Crystal & Symmetry & System & Method & Result \\
\hline
WScN$_{3}$ & P2$_{1}$/m, #11 & scandium-on-tungsten antisite & DD-RSH-CAM & E(−3/−1) - E$_{VBM}$ 1.92 eV; E$_{CBM}$ - E(−3/−1) 0.98 eV \\
InSc$_{3}$S$_{6}$ & R3, #146 & hydrogen at an interstitial site & r2SCAN with HSE06 band edges & E(−1/+1) - E$_{VBM}$ 2.18 eV; E$_{CBM}$ - E(−1/+1) 0.22 eV \\